First-principles data

[TASK] an Al vacancy near the interface of Al2O3 on Al0.25Ga0.75N(0001), 6.0 Å into the Al0.25Ga0.75N from interface 1, the Ga face, (0001), of Al0.25Ga0.75N against Al2O3, at a site bonded to 4 N (remark: one site in one model; shallow levels aren't counted; the defect moves or rebonds away from this site): lowest-energy charge state with the Fermi level at the Al₀.₂₅Ga₀.₇₅N valence band edge = 3 e, lowest-energy charge state with the Fermi level at the Al₀.₂₅Ga₀.₇₅N CBM = -3 e